{"formula": "antiferrodistortive SrTiO3", "case": "Cd-for-Ti substitution (Cd_Ti), total spin moment of 1 μB in the +1 charge state and 0 μB in the 0 charge state, with a metastable structure in the 0 charge state", "xc": "HISS", "remark": "depends on the cell's size; the host itself traps this carrier about as well; may include a distortion of the host itself; this method missed its lab check", "(+1/0) defect level above the top of the valence band [eV]": 0.82, "(+1/0) defect level below the bottom of the conduction band [eV]": 3.24}
{"formula": "amorphous GaZnO_x (Ga/Zn = 1/1)", "case": "O atom (bonded to 1 Ga and 2 Zn; 3.67 Å from the defect) at an O vacancy (charge +2; the missing O was bonded to 4 Zn; nearest metals Zn at 1.8 Å, Zn at 2.1 Å, Zn at 2.4 Å, Zn at 2.5 Å and Ga at 3.0 Å)", "xc": "LAK on r2SCAN geometries", "remark": "such values missed their lab check; a learned potential made the glass", "NQCC C_Q for ¹⁷O [MHz]": 3.46}
{"formula": "Ru(acac)3 adsorbed on Ru(10-15) precovered with 10.6 B per nm²", "case": "1.69 nm² cell, acac: acetylacetonate", "xc": "RPBE//rev-vdW-DF2", "remark": "the same calculation in rev-vdW-DF2 missed its lab check on clean surfaces; the surface itself rearranges; the program warned about an electronic state; the search may have missed a lower arrangement of the layer; the clean surface was searched harder than the layer; it binds differently on the clean surface", "ΔE_ads relative to the clean surface (positive = weaker adsorption) [eV]": 1.34}
{"formula": "unmodified GaN (10-10) surface", "case": "ordered monolayer of the phosphonic acid C4H11O3P (R-PO(OH)2 → RPO3H* + H*, R = butyl, H* on a surface anion), 3.04 × 10¹⁴ molecules/cm², 1 per cell", "xc": "optB88-vdW on rev-vdW-DF2 geometries", "remark": "this kind of calculation missed its lab check; such changes were mostly too negative; protons moved, so the layer isn't quite the equation's product", "work function shift ΔΦ on coating (vacuum-level step, excluding band bending) [eV]": 0.46}
{"formula": "GaP", "sg": "F-43m", "case": "recoiling P atom, bonded to 4 Ga, 144-atom cell at 0 K, kicked along [-0.08 -1 -0.75], 33° from pointing at a bonded neighbour, on a line that passes 0.6 Å from the P atom 3.8 Å ahead, one trajectory after a recoil of 20.6 eV", "xc": "r2SCAN molecular dynamics", "PKA displacement magnitude Δr(t = 435.67 fs) [Å]": 5.33, "PKA displacement magnitude Δr(t = 654.67 fs) [Å]": 5.29, "PKA displacement magnitude Δr(t = 977.89 fs) [Å]": 5.10}
{"formula": "orthorhombic TiSi2", "sg": "#63", "case": "Pd interstitial (Pd_i)", "xc": "r2SCAN", "remark": "not checked against measurements", "solution energy of Pd relative to bulk Pd [eV]": 1.58}
{"formula": "Al(Me-amd)(CH3)2 on the Rh(111) surface", "case": "Me-amd: N,N'-dimethylacetamidinate", "xc": "optB88-vdW//rev-vdW-DF2", "remark": "the same calculation in rev-vdW-DF2 missed its lab check on binding energies; some starts fell apart, so it may be short-lived", "ΔG_ads (harmonic approximation, 400 °C, 10 Pa) [eV]": -0.12}
{"formula": "the aqueous reaction CH3C(O)OOH + Si(OH)3(SiF3) → CH3COOH + Si(OH)3(OSiF3)", "case": "undissociated molecules at 1 mol/L in pure water, no explicit solvent", "xc": "DLPNO-CCSD(T)/CBS//B3LYP-D4 plus ωB97M-V/SMD solvation", "remark": "checked against only a few measurements", "ΔG of reaction (25 °C) [kJ mol⁻¹]": -596.4}
{"formula": "cleavage of AlH3* into AlH2* + H* on a D0₂₃ ZrAl3(110) slab terminated by Al", "xc": "harmonic transition-state theory on RPBE//rev-vdW-DF2", "log10 of the forward rate constant in s⁻¹ at 200 °C": 10.1, "log10 of the forward rate constant in s⁻¹ at 300 °C": 10.7, "log10 of the forward rate constant in s⁻¹ at 400 °C": 11.1, "log10(k_rev/s⁻¹) at 300 °C, per site at unit coverages": 11.5, "reactive sticking coefficient at 300 °C (log10)": 0.0}
{"formula": "the aqueous cleavage of the Si-O bond of Si(CH2CH2CF3)(OH)2-OSiH3 (a cluster model of a low-k film or a silane's monolayer) by HF with H3O⁺", "case": "3 further explicit waters, etchant at 1 mol/L, its parts already together, associative path", "xc": "r2SCAN-D4/SMD//B3LYP-D4", "remark": "this method missed its lab check; the change with temperature is unreliable", "log10 of the per-bond transition state theory rate in s⁻¹ at 80 °C with 1 M preformed etchant complex": 1.0}
{"formula": "atomic I adsorbed on Ni/Si-terminated NiSi(111) precovered with 8.6 CO per nm²", "case": "1.16 nm² cell", "xc": "optB88-vdW//rev-vdW-DF2", "remark": "the same calculation in rev-vdW-DF2 missed its lab check on clean surfaces; the surface itself rearranges; the layer rearranges into a higher form than its reference, and a lower one may exist", "adsorption energy ΔE_ads (exothermic negative) [eV]": -2.29, "ΔE_ads relative to the clean surface (positive = weaker adsorption) [eV]": 0.51}
{"formula": "hydroxylated hexagonal La2O3(0001) (10.0 OH/nm²)", "case": "C atom (in CHO2; bonded to H and 2 O) of the adsorbed product of the step OH* + HCOOH → O2CH* + H2O, adsorption density 0.83 nm⁻²", "xc": "r2SCAN ΔSCF on r2SCAN+rVV10 geometries", "remark": "not checked against measurements; one of several forms of this termination; the surface is metastable, as it has a lower form; the product may have lower forms", "initial-state contribution to the C 1s core-level shift relative to C bonded to H and 2 O in gaseous HCOOH [eV]": -1.08}
{"formula": "alpha-Al2O3", "case": "Ga-Si pair (Ga_Al–Si_Al), charge 0, spin 1/2, about C3 symmetry, nucleus: Al with 6 O at 1.83 to 2.00 Å, 3.77 Å from the atom with the most spin, mean of 3 alike", "xc": "HSE06", "remark": "this charge is never the stable one; the isotropic part lacks core polarization", "isotropic hyperfine parameter a for ²⁷Al [MHz]": 6.73, "²⁷Al anisotropic hyperfine constant b (A∥ = a + 2b) [MHz]": 0.35}
{"formula": "amorphous InZnO_x (In/Zn = 1/1)", "case": "O atom (neighbours Zn at 2.02 Å (which has 4 O), In at 2.12 Å (5 O), In at 2.16 Å (5 O), Zn at 2.26 Å (4 O); 1.61 Å from the defect) at an O vacancy (charge +2; the missing O was bonded to 2 In and 2 Zn; nearest metals Zn at 2.1 Å, Zn at 2.2 Å, In at 2.3 Å, In at 2.8 Å and In at 3.3 Å)", "xc": "HSE06 on r2SCAN geometries", "remark": "such values missed their lab check; a learned potential made the glass; the sign means little, as η is near 1", "NQCC C_Q for ¹⁷O [MHz]": 3.13, "EFG asymmetry parameter η": 0.97}
{"formula": "gas-phase abstraction from Nb(CH3O)5 by OH to form Nb(CH3O)4(HCHO) and H2O", "xc": "PBE0-D3(BJ)//ωB97X-D3(BJ)", "remark": "the same calculation in ωB97M-V missed its lab check on transition metals' reaction enthalpies", "enthalpy of reaction at 298 K [kJ mol⁻¹]": -108.3}
{"formula": "α-cristobalite SiO2(101) surface with 4.9 single silanol groups/nm²", "case": "reaction O-Y(MeCp)2* + H2O → O-Y(MeCp)(OH)* + MeCpH (co-reactant's ligand exchange; following O-H* + Y(MeCp)3 → O-Y(MeCp)2* + MeCpH; the grafted Y is bonded to one O and one OH of the surface), in-plane supercell area of 1.63 nm²", "xc": "r2SCAN+rVV10", "ZPE correction to the activation energy relative to the adsorbed state [eV]": -0.14, "zero-point energy correction to the transition-state energy relative to the separated reactants [eV]": -0.05, "reaction zero-point energy change ΔZPE (infinitely separated reactants to infinitely separated products) [eV]": 0.00}
{"formula": "clean Ir(111) surface", "case": "band of the bend of CH bonded to two C and Ru (mixed with the C-C stretch of CH bonded to two C and Ru; the 4th highest in wavenumber of 6 such; 2 modes per cell) at the reacting site after the step RuCp2 → Ru(C5H5)* + C5H5*, in-plane cell area of 1.0 nm²", "xc": "r2SCAN+rVV10", "remark": "not checked against measurements; the product may have lower forms", "infrared intensity per cell for polarization perpendicular to the surface [km/mol]": 0.0}
{"formula": "trigonal Ta2C", "sg": "#164", "case": "Na diffusion via vacancies, substitutional on the Ta site, paired with V_Ta", "xc": "r2SCAN", "magnetic moment of Na at the transition state [μB]": 0, "saddle-point relaxation volume [Å^3]": -0.1, "shortest Na-C interatomic distance at the saddle point [Å]": 2.33, "shortest Na-Ta interatomic distance at the saddle point [Å]": 2.83}
{"formula": "reactant complex of the gas-phase protolysis Sc(Me-amd)Cp2 + CH3OH → Sc(CH3O)Cp2 + HMe-amd", "case": "singlet; HMe-amd: N,N'-dimethylacetamidine, Me-amd: N,N'-dimethylacetamidinate", "xc": "PBE0-D3(BJ)//ωB97X-D3(BJ)", "remark": "not checked against measurements", "ΔH_298 with respect to the isolated reactants [kJ mol⁻¹]": -25.4}
{"formula": "reactant adduct of the vapor-phase abstraction step RuH2(PF3)4 + Cl → RuH(PF3)4 + HCl", "case": "doublet state", "xc": "r2SCAN-D4//ωB97X-D3(BJ)", "remark": "not checked against measurements", "ΔH_298 with respect to the isolated reactants [kJ mol⁻¹]": -68.9}
{"formula": "AlP", "sg": "F-43m", "case": "in shear on (111) along [11-2], other stresses relaxed", "xc": "r2SCAN", "elastic strain energy per atom at a shear strain of 42% [meV/atom]": 295.8, "elastic strain energy per atom at a shear strain of 45.5% [meV/atom]": 332.3, "elastic strain energy per atom at a shear strain of 49% [meV/atom]": 366.9}
{"formula": "zinc-blende GaAs", "case": "As-Te pair (As_Ga–Te_As), charge 0, spin 1/2, about C3v symmetry, nucleus: Ga with 4 As at 2.44 to 2.45 Å, 7.13 Å from the atom with the most spin, mean of 3 alike", "xc": "PBEsol on HSE06 geometries", "remark": "rough, as it's sensitive to the k-mesh; the isotropic part lacks core polarization", "Fermi contact term for ⁶⁹Ga [MHz]": 40.3, "b(⁶⁹Ga) (axial hf term, A∥ = a + 2b) [MHz]": 1.41}
{"formula": "amorphous mixed oxide of indium, gallium and zinc in the atomic proportions 2:1:2", "case": "O atom (neighbours Ga at 1.93 Å (which has 3 O), In at 2.06 Å (5 O), In at 2.08 Å (4 O); 2.99 Å from the defect) at an O vacancy (charge 0; the missing O was bonded to 1 In, 1 Ga and 1 Zn; nearest metals Ga at 1.7 Å, Zn at 1.8 Å, Zn at 2.6 Å, In at 2.9 Å and Ga at 3.7 Å)", "xc": "r2SCAN with a full core hole", "remark": "such values missed their lab check; a learned potential made the glass", "shift in the O K-edge absorption threshold with respect to the same atom without the defect [eV]": -0.86, "defect-induced shift of the same atom's O K-edge absorption centroid [eV]": 0.03}
{"formula": "clean AlN(10-10) slab", "case": "O atom (bonded to 3 Al of the surface) of reacted W(CO)6 (split into C6O5W (on Al and N) and O (on Al)), adsorption density 1.08 nm⁻²", "xc": "r2SCAN on r2SCAN+rVV10 geometries", "remark": "other products may be lower", "initial-state Bader charge of O (no core hole) [e]": -1.69, "q_Bader(O) with the core hole (hole charge included) [e]": -0.96, "adsorbate Bader electron gain in the core-hole state (overstates charge transfer)": 0.06}